First-principles data

According to PBEsol+D3(BJ), SrCaNI (P-6m2) (remark: without LO-TO splitting) has a highest zone-center phonon frequency of 463 cm-1.